First-principles data

An O atom (bonded to 1 In and 2 Ga; 2.31 Å from the defect) at an O vacancy (charge +2; the missing O was bonded to 1 In and 2 Ga; nearest metals Ga at 1.7 Å, Ga at 2.3 Å, In at 2.5 Å, Ga at 3.0 Å and Ga at 3.2 Å) in a-In-Ga-O (cation ratio In:Ga = 1:5) was studied in r2SCAN meta-GGA (remark: not checked against measurements; a learned potential made the glass; without the cell's charged background, about 0.2 eV higher per unit of positive charge; with the core hole its sign may differ), where its ΔEB(O 1s, initial state) with respect to the pristine-film O average equals 0.11 eV and its O 1s binding energy shift in the initial-state approximation, relative to the same atom without the defect equals 0.29 eV.
Within r2SCAN meta-GGA, an O atom (bonded to 1 In and 2 Ga; 3.66 Å from the defect) at an O vacancy holding two H (charge +2; as one H on metal and a hydroxyl; the missing O was bonded to 3 In and 1 Ga; nearest metals In at 2.1 Å, Ga at 2.2 Å, In at 2.2 Å, In at 2.5 Å and In at 3.4 Å) in a-In-Ga-O (cation ratio In:Ga = 3:1) (remark: not checked against measurements; a learned potential made the glass; without the cell's charged background, about 0.2 eV higher per unit of positive charge; with the core hole its sign may differ) is found to have a ΔEB(O 1s, initial state) with respect to the pristine-film O average of 0.56 eV and an O 1s binding energy shift in the initial-state approximation, relative to the same atom without the defect of 0.23 eV.
An O atom (bonded to 3 Ga and 1 Zn; 3.15 Å from the defect) at an O vacancy (charge 0; the missing O was bonded to 1 In and 3 Ga; nearest metals Ga at 1.5 Å, Ga at 2.0 Å, Ga at 2.4 Å, In at 2.5 Å and Ga at 3.2 Å) in a-InGaZnO (In:Ga:Zn = 1:4:1) was studied in r2SCAN meta-GGA (remark: not checked against measurements; a learned potential made the glass; with the core hole its sign may differ), where its ΔEB(O 1s, initial state) with respect to the pristine-film O average equals 0.03 eV and its O 1s binding energy shift in the initial-state approximation, relative to the same atom without the defect equals -0.33 eV.
Within r2SCAN meta-GGA, an O atom (neighbours Ga at 1.90 Å (which has 4 O), Ga at 1.90 Å (4 O), Ga at 1.95 Å (4 O); 2.37 Å from the defect) at an O vacancy (charge +2; the missing O was bonded to 2 Ga and 2 Zn; nearest metals Ga at 2.2 Å, Zn at 2.4 Å, Ga at 2.4 Å, Zn at 2.7 Å and Zn at 2.8 Å) in a-Ga-Zn-O (cation ratio Ga:Zn = 2:1) (remark: not checked against measurements; a learned potential made the glass; without the cell's charged background, about 0.2 eV higher per unit of positive charge; with the core hole its sign may differ) is found to have a ΔEB(O 1s, initial state) with respect to the pristine-film O average of 0.69 eV and an O 1s binding energy shift in the initial-state approximation, relative to the same atom without the defect of 1.13 eV.
Within r2SCAN meta-GGA, an O atom (bonded to 2 In and 1 Ga; 3.93 Å from the defect) at interstitial H (charge -1; as H on metal; nearest metals Ga at 1.6 Å, In at 2.8 Å, In at 3.1 Å, In at 3.3 Å and Ga at 3.3 Å) in a-InGaZnO (In:Ga:Zn = 4:1:1) (remark: not checked against measurements; a learned potential made the glass; usually not the lowest form at this charge; without the cell's charged background, about 0.2 eV higher per unit of positive charge; with the core hole its sign may differ) is found to have a ΔEB(O 1s, initial state) with respect to the pristine-film O average of -0.37 eV and an O 1s binding energy shift in the initial-state approximation, relative to the same atom without the defect of -0.18 eV.
An O atom (bonded to 2 In and 2 Zn; 3.42 Å from the defect) at interstitial H (charge -1; as a hydroxyl; nearest metals Zn at 2.4 Å, In at 2.6 Å, In at 2.7 Å, Zn at 2.8 Å and In at 2.9 Å) in a-In-Zn-O (cation ratio In:Zn = 2:1) was studied in r2SCAN meta-GGA (remark: not checked against measurements; a learned potential made the glass; it may ionize in a larger cell; metals trap two of the electrons, and in HSE06 such forms are almost never as stable as charge +1; includes a lasting rearrangement of the glass; without the cell's charged background, about 0.2 eV higher per unit of positive charge; with the core hole its sign may differ), where its ΔEB(O 1s, initial state) with respect to the pristine-film O average equals 0.31 eV and its O 1s binding energy shift in the initial-state approximation, relative to the same atom without the defect equals 0.20 eV.
Within r2SCAN meta-GGA, an O atom (bonded to 3 In and 1 Ga; 3.39 Å from the defect) at an O vacancy holding one H (charge +1; as H on metal; the missing O was bonded to 1 In and 2 Ga; nearest metals In at 1.6 Å, Ga at 1.9 Å, Ga at 3.2 Å, In at 3.2 Å and Ga at 3.3 Å) in a-In-Ga-O (cation ratio In:Ga = 2:1) (remark: not checked against measurements; a learned potential made the glass; includes a lasting rearrangement of the glass; without the cell's charged background, about 0.2 eV higher per unit of positive charge; with the core hole its sign may differ) is found to have a ΔEB(O 1s, initial state) with respect to the pristine-film O average of 0.05 eV and an O 1s binding energy shift in the initial-state approximation, relative to the same atom without the defect of -0.32 eV.
Within r2SCAN meta-GGA, an O atom (bonded to 1 In, 2 Ga and 1 Zn; to 1 In and 2 Ga without the defect; 3.63 Å from the defect) at an O vacancy holding one H (charge -1; as H on metal; the missing O was bonded to 2 In and 2 Zn; nearest metals In at 1.6 Å, In at 2.0 Å, Zn at 2.1 Å, Zn at 3.2 Å and Zn at 3.5 Å) in a-InGaZnO (In:Ga:Zn = 5:1:3) (remark: not checked against measurements; a learned potential made the glass; metals trap two of the electrons, and in HSE06 such forms are almost never as stable as charge +1; without the cell's charged background, about 0.2 eV higher per unit of positive charge; with the core hole its sign may differ) is found to have a ΔEB(O 1s, initial state) with respect to the pristine-film O average of 0.01 eV and an O 1s binding energy shift in the initial-state approximation, relative to the same atom without the defect of 0.12 eV.
Within r2SCAN meta-GGA, an O atom (neighbours Zn at 1.98 Å (which has 4 O), Zn at 2.02 Å (4 O), In at 2.17 Å (5 O), In at 2.37 Å (6 O)) in amorphous In-Zn oxide (In:Zn = 1:3) (defect-free, quenched sample 6) (remark: not checked against measurements; a learned potential made the glass) is found to have a ΔEB(O 1s, initial state) with respect to the pristine-film O average of 0.44 eV.
An O atom (bonded to 1 In and 2 Ga; 3.72 Å from the defect) at interstitial H (charge +1; as a hydroxyl; nearest metals Ga at 2.3 Å, In at 2.6 Å, In at 2.6 Å, Ga at 2.7 Å and Ga at 2.7 Å) in amorphous In-Ga oxide (In:Ga = 1:2) was studied in r2SCAN meta-GGA (remark: not checked against measurements; a learned potential made the glass; without the cell's charged background, about 0.2 eV higher per unit of positive charge; with the core hole its sign may differ), where its ΔEB(O 1s, initial state) with respect to the pristine-film O average equals 0.20 eV and its O 1s binding energy shift in the initial-state approximation, relative to the same atom without the defect equals 0.31 eV.
Within r2SCAN meta-GGA, an O atom (bonded to 2 In and 1 Ga; to 3 In and 1 Ga without the defect; 3.06 Å from the defect) at an O vacancy (charge 0; the missing O was bonded to 1 In and 2 Ga; nearest metals In at 1.4 Å, Ga at 1.8 Å, Ga at 2.3 Å, In at 3.5 Å and In at 3.5 Å) in a-InGaZnO (In:Ga:Zn = 3:1:1) (remark: not checked against measurements; a learned potential made the glass; it may ionize in a larger cell; with the core hole its sign may differ) is found to have a ΔEB(O 1s, initial state) with respect to the pristine-film O average of -0.24 eV and an O 1s binding energy shift in the initial-state approximation, relative to the same atom without the defect of 0.02 eV.
An O atom (bonded to 2 In and 1 Ga; to 2 In and 2 Ga without the defect; 3.58 Å from the defect) at interstitial H (charge -1; as H on metal; nearest metals Zn at 1.7 Å, Zn at 1.7 Å, Ga at 2.6 Å, Ga at 3.0 Å and Zn at 3.6 Å) in a-InGaZnO (In:Ga:Zn = 1:3:2) was studied in r2SCAN meta-GGA (remark: not checked against measurements; a learned potential made the glass; usually not the lowest form at this charge; without the cell's charged background, about 0.2 eV higher per unit of positive charge; with the core hole its sign may differ), where its ΔEB(O 1s, initial state) with respect to the pristine-film O average equals -0.20 eV and its O 1s binding energy shift in the initial-state approximation, relative to the same atom without the defect equals 0.03 eV.
An O atom (bonded to 2 In, 1 Ga and 1 Zn; to 1 In, 1 Ga and 1 Zn without the defect; 3.60 Å from the defect) at an O vacancy with one H 2.3 Å away (charge +1; as H on metal; the missing O was bonded to 1 In, 1 Ga and 2 Zn; the metals nearest to the vacant site are Ga at 2.0 Å, Zn at 2.2 Å, Zn at 2.4 Å, In at 3.0 Å and Ga at 3.1 Å) in amorphous InGaZnO4 was studied in r2SCAN meta-GGA (remark: not checked against measurements; a learned potential made the glass; without the cell's charged background, about 0.2 eV higher per unit of positive charge; with the core hole its sign may differ), where its ΔEB(O 1s, initial state) with respect to the pristine-film O average equals -0.24 eV and its O 1s binding energy shift in the initial-state approximation, relative to the same atom without the defect equals 0.49 eV.
Within r2SCAN meta-GGA, an O atom (bonded to 3 In and 1 Ga; 3.00 Å from the defect) at an O vacancy holding one H (charge -1; as H on metal; the missing O was bonded to 1 In, 2 Ga and 1 Zn; nearest metals Ga at 1.6 Å, Ga at 1.6 Å, Zn at 2.1 Å, In at 2.1 Å and In at 3.7 Å) in a-InGaZnO (In:Ga:Zn = 2:1:1) (remark: not checked against measurements; a learned potential made the glass; it may ionize in a larger cell; metals trap two of the electrons, and in HSE06 such forms are almost never as stable as charge +1; without the cell's charged background, about 0.2 eV higher per unit of positive charge; with the core hole its sign may differ) is found to have a ΔEB(O 1s, initial state) with respect to the pristine-film O average of 0.04 eV and an O 1s binding energy shift in the initial-state approximation, relative to the same atom without the defect of -0.09 eV.
An O atom (bonded to 1 Ga and 2 Zn; 3.58 Å from the defect) at an O vacancy (charge +2; the missing O was bonded to 2 Ga and 1 Zn; nearest metals Ga at 1.6 Å, Ga at 2.0 Å, Zn at 2.4 Å, Ga at 3.3 Å and Zn at 3.3 Å) in a-InGaZnO (In:Ga:Zn = 1:3:6) was studied in r2SCAN meta-GGA (remark: not checked against measurements; a learned potential made the glass; includes a lasting rearrangement of the glass; without the cell's charged background, about 0.2 eV higher per unit of positive charge; with the core hole its sign may differ), where its ΔEB(O 1s, initial state) with respect to the pristine-film O average equals -0.08 eV and its O 1s binding energy shift in the initial-state approximation, relative to the same atom without the defect equals 0.10 eV.
Within r2SCAN meta-GGA, an O atom (neighbours Ga at 1.84 Å (which has 4 O), Ga at 1.85 Å (4 O), Ga at 2.03 Å (5 O); 2.85 Å from the defect) at interstitial H (charge -1; as H on metal; nearest metals Ga at 1.5 Å, Ga at 2.6 Å, Ga at 2.8 Å, Ga at 3.4 Å and Zn at 3.4 Å) in a-InGaZnO (In:Ga:Zn = 1:2:1) (remark: not checked against measurements; a learned potential made the glass; usually not the lowest form at this charge; includes a lasting rearrangement of the glass; without the cell's charged background, about 0.2 eV higher per unit of positive charge; with the core hole its sign may differ) is found to have a ΔEB(O 1s, initial state) with respect to the pristine-film O average of 0.50 eV and an O 1s binding energy shift in the initial-state approximation, relative to the same atom without the defect of 0.55 eV.
Within r2SCAN meta-GGA, an O atom (bonded to 2 In and 1 Zn; 2.89 Å from the defect) at an O vacancy holding two H (charge +2; as one H on metal and a hydroxyl; the missing O was bonded to 3 In; nearest metals In at 1.9 Å, In at 2.3 Å, In at 2.7 Å, Zn at 3.3 Å and Zn at 3.4 Å) in amorphous In-Zn oxide (In:Zn = 1:1) (remark: not checked against measurements; a learned potential made the glass; includes a lasting rearrangement of the glass; without the cell's charged background, about 0.2 eV higher per unit of positive charge; with the core hole its sign may differ) is found to have a ΔEB(O 1s, initial state) with respect to the pristine-film O average of -0.52 eV and an O 1s binding energy shift in the initial-state approximation, relative to the same atom without the defect of -0.48 eV.
Within r2SCAN meta-GGA, an O atom (bonded to 2 In and 1 Ga; 2.69 Å from the defect) at interstitial H (charge -1; as H on metal; nearest metals In at 1.8 Å, In at 2.2 Å, In at 2.5 Å, Ga at 3.0 Å and Ga at 3.2 Å) in a-In-Ga-O (cation ratio In:Ga = 1:1) (remark: not checked against measurements; a learned potential made the glass; usually not the lowest form at this charge; without the cell's charged background, about 0.2 eV higher per unit of positive charge; with the core hole its sign may differ) is found to have a ΔEB(O 1s, initial state) with respect to the pristine-film O average of -0.02 eV and an O 1s binding energy shift in the initial-state approximation, relative to the same atom without the defect of -0.02 eV.
Within r2SCAN meta-GGA, an O atom (bonded to 1 In, 1 Ga and 1 Zn; 3.35 Å from the defect) at interstitial H (charge +1; as a hydroxyl; nearest metals In at 2.5 Å, Ga at 2.5 Å, In at 2.6 Å, In at 2.7 Å and Zn at 2.8 Å) in a-InGaZnO (In:Ga:Zn = 3:1:2) (remark: not checked against measurements; a learned potential made the glass; without the cell's charged background, about 0.2 eV higher per unit of positive charge; with the core hole its sign may differ) is found to have a ΔEB(O 1s, initial state) with respect to the pristine-film O average of -0.03 eV and an O 1s binding energy shift in the initial-state approximation, relative to the same atom without the defect of 0.07 eV.
An O atom (bonded to 4 In; 3.27 Å from the defect) at an O vacancy holding one H (charge -1; as H on metal; the missing O was bonded to 4 In; nearest metals In at 1.5 Å, In at 2.1 Å, In at 2.2 Å, In at 2.5 Å and Zn at 3.7 Å) in a-InGaZnO (In:Ga:Zn = 5:1:6) was studied in r2SCAN meta-GGA (remark: not checked against measurements; a learned potential made the glass; it may ionize in a larger cell; metals trap two of the electrons, and in HSE06 such forms are almost never as stable as charge +1; without the cell's charged background, about 0.2 eV higher per unit of positive charge; with the core hole its sign may differ), where its ΔEB(O 1s, initial state) with respect to the pristine-film O average equals -0.03 eV and its O 1s binding energy shift in the initial-state approximation, relative to the same atom without the defect equals -0.11 eV.
An O atom (bonded to 1 Ga and 2 Zn; to 1 In, 1 Ga and 2 Zn without the defect; 1.64 Å from the defect) at interstitial H (charge +1; as a hydroxyl; nearest metals Ga at 2.5 Å, Ga at 2.5 Å, Zn at 2.6 Å, In at 2.7 Å and In at 2.7 Å) in a-InGaZnO (In:Ga:Zn = 2:1:2) was studied in r2SCAN meta-GGA (remark: not checked against measurements; a learned potential made the glass; includes a lasting rearrangement of the glass; without the cell's charged background, about 0.2 eV higher per unit of positive charge; with the core hole its sign may differ), where its ΔEB(O 1s, initial state) with respect to the pristine-film O average equals 0.25 eV and its O 1s binding energy shift in the initial-state approximation, relative to the same atom without the defect equals -0.63 eV.
Within r2SCAN meta-GGA, an O atom (bonded to 4 In; 3.08 Å from the defect) at an O vacancy (charge 0; the missing O was bonded to 4 In; nearest metals In at 2.0 Å, In at 2.1 Å, In at 2.3 Å, In at 2.8 Å and In at 3.4 Å) in amorphous In2O3 (remark: not checked against measurements; a learned potential made the glass; the structure isn't a minimum in HSE06; it may ionize in a larger cell; with the core hole its sign may differ) is found to have a ΔEB(O 1s, initial state) with respect to the pristine-film O average of -0.02 eV and an O 1s binding energy shift in the initial-state approximation, relative to the same atom without the defect of 0.29 eV.
An O atom (bonded to 1 Ga and 2 Zn; 3.01 Å from the defect) at interstitial H (charge -1; as H on metal; nearest metals Zn at 1.6 Å, In at 1.9 Å, In at 2.8 Å, Ga at 3.1 Å and In at 3.4 Å) in a-InGaZnO (In:Ga:Zn = 3:2:1) was studied in r2SCAN meta-GGA (remark: not checked against measurements; a learned potential made the glass; usually not the lowest form at this charge; includes a lasting rearrangement of the glass; without the cell's charged background, about 0.2 eV higher per unit of positive charge; with the core hole its sign may differ), where its ΔEB(O 1s, initial state) with respect to the pristine-film O average equals -0.20 eV and its O 1s binding energy shift in the initial-state approximation, relative to the same atom without the defect equals 0.07 eV.
An O atom (bonded to 4 Zn; to 1 In and 3 Zn without the defect; 3.13 Å from the defect) at an O vacancy (charge +2; the missing O was bonded to 2 In and 2 Zn; nearest metals In at 2.4 Å, Zn at 2.5 Å, Zn at 2.7 Å, In at 2.8 Å and Zn at 2.9 Å) in a-In-Zn-O (cation ratio In:Zn = 1:2) was studied in r2SCAN meta-GGA (remark: not checked against measurements; a learned potential made the glass; includes a lasting rearrangement of the glass; without the cell's charged background, about 0.2 eV higher per unit of positive charge; with the core hole its sign may differ), where its ΔEB(O 1s, initial state) with respect to the pristine-film O average equals 0.48 eV and its O 1s binding energy shift in the initial-state approximation, relative to the same atom without the defect equals 0.07 eV.
An O atom (bonded to 3 Ga; 3.26 Å from the defect) at interstitial H (charge +1; as a hydroxyl; nearest metals Ga at 2.4 Å, Ga at 2.5 Å, Ga at 2.7 Å, Ga at 3.0 Å and Ga at 3.5 Å) in amorphous Ga2O3 was studied in r2SCAN meta-GGA (remark: not checked against measurements; a learned potential made the glass; includes a lasting rearrangement of the glass; without the cell's charged background, about 0.2 eV higher per unit of positive charge; with the core hole its sign may differ), where its ΔEB(O 1s, initial state) with respect to the pristine-film O average equals 0.48 eV and its O 1s binding energy shift in the initial-state approximation, relative to the same atom without the defect equals 0.01 eV.
Within r2SCAN meta-GGA, an O atom (bonded to 4 In; 3.36 Å from the defect) at an O vacancy (charge +2; the missing O was bonded to 3 In; nearest metals In at 2.3 Å, In at 2.4 Å, In at 2.4 Å, In at 3.2 Å and In at 3.5 Å) in a-In-Zn-O (cation ratio In:Zn = 5:1) (remark: not checked against measurements; a learned potential made the glass; without the cell's charged background, about 0.2 eV higher per unit of positive charge; with the core hole its sign may differ) is found to have a ΔEB(O 1s, initial state) with respect to the pristine-film O average of 0.46 eV and an O 1s binding energy shift in the initial-state approximation, relative to the same atom without the defect of 0.02 eV.
An O atom (bonded to 1 In and 3 Zn; 2.72 Å from the defect) at interstitial H (charge -1; as a hydroxyl; nearest metals Zn at 2.3 Å, Zn at 2.4 Å, Ga at 2.7 Å, Zn at 2.9 Å and Ga at 3.0 Å) in a-InGaZnO (In:Ga:Zn = 2:1:3) was studied in r2SCAN meta-GGA (remark: not checked against measurements; a learned potential made the glass; it may ionize in a larger cell; metals trap two of the electrons, and in HSE06 such forms are almost never as stable as charge +1; without the cell's charged background, about 0.2 eV higher per unit of positive charge; with the core hole its sign may differ), where its ΔEB(O 1s, initial state) with respect to the pristine-film O average equals -0.50 eV and its O 1s binding energy shift in the initial-state approximation, relative to the same atom without the defect equals -0.40 eV.
Within r2SCAN meta-GGA, an O atom (bonded to 3 In and 1 Zn; 3.53 Å from the defect) at interstitial H (charge -1; as a hydroxyl; nearest metals Zn at 2.3 Å, Zn at 2.4 Å, Ga at 2.5 Å, Ga at 2.6 Å and Zn at 2.7 Å) in a-InGaZnO (In:Ga:Zn = 2:3:1) (remark: not checked against measurements; a learned potential made the glass; metals trap two of the electrons, and in HSE06 such forms are almost never as stable as charge +1; without the cell's charged background, about 0.2 eV higher per unit of positive charge; with the core hole its sign may differ) is found to have a ΔEB(O 1s, initial state) with respect to the pristine-film O average of -0.07 eV and an O 1s binding energy shift in the initial-state approximation, relative to the same atom without the defect of 0.28 eV.
An O atom (bonded to 1 Ga and 3 Zn; 3.23 Å from the defect) at an O vacancy holding one H (charge +1; as H on metal; the missing O was bonded to 1 Ga and 2 Zn; nearest metals Zn at 1.7 Å, Zn at 2.0 Å, Ga at 2.9 Å, Ga at 3.0 Å and Ga at 3.4 Å) in a-Ga-Zn-O (cation ratio Ga:Zn = 1:1) was studied in r2SCAN meta-GGA (remark: not checked against measurements; a learned potential made the glass; without the cell's charged background, about 0.2 eV higher per unit of positive charge; with the core hole its sign may differ), where its ΔEB(O 1s, initial state) with respect to the pristine-film O average equals 0.56 eV and its O 1s binding energy shift in the initial-state approximation, relative to the same atom without the defect equals -0.04 eV.
An O atom (bonded to 3 In and 1 Ga; 3.28 Å from the defect) at an O vacancy (charge +2; the missing O was bonded to 4 In; nearest metals In at 2.3 Å, In at 2.5 Å, In at 2.5 Å, In at 3.1 Å and In at 3.6 Å) in a-InGaZnO (In:Ga:Zn = 10:1:1) was studied in r2SCAN meta-GGA (remark: not checked against measurements; a learned potential made the glass; without the cell's charged background, about 0.2 eV higher per unit of positive charge; with the core hole its sign may differ), where its ΔEB(O 1s, initial state) with respect to the pristine-film O average equals 0.38 eV and its O 1s binding energy shift in the initial-state approximation, relative to the same atom without the defect equals 0.03 eV.
Within r2SCAN meta-GGA, an O atom (bonded to 1 Ga and 3 Zn; 2.83 Å from the defect) at an O vacancy holding two H (charge +2; as one H on metal and a hydroxyl; the missing O was bonded to 1 Ga and 3 Zn; nearest metals Ga at 1.7 Å, Zn at 2.1 Å, Zn at 2.3 Å, Zn at 2.9 Å and Ga at 3.4 Å) in a-Ga-Zn-O (cation ratio Ga:Zn = 1:2) (remark: not checked against measurements; a learned potential made the glass; without the cell's charged background, about 0.2 eV higher per unit of positive charge; with the core hole its sign may differ) is found to have a ΔEB(O 1s, initial state) with respect to the pristine-film O average of 1.05 eV and an O 1s binding energy shift in the initial-state approximation, relative to the same atom without the defect of 0.47 eV.
An O atom (bonded to 3 In and 1 Zn; 2.66 Å from the defect) at an O vacancy holding one H (charge +1; as H on metal; the missing O was bonded to 1 In, 1 Ga and 2 Zn; nearest metals Ga at 1.8 Å, Zn at 2.2 Å, In at 2.5 Å, Zn at 2.9 Å and Ga at 3.2 Å) in a-InGaZnO (In:Ga:Zn = 1:1:2) was studied in r2SCAN meta-GGA (remark: not checked against measurements; a learned potential made the glass; without the cell's charged background, about 0.2 eV higher per unit of positive charge; with the core hole its sign may differ), where its ΔEB(O 1s, initial state) with respect to the pristine-film O average equals 0.02 eV and its O 1s binding energy shift in the initial-state approximation, relative to the same atom without the defect equals 0.30 eV.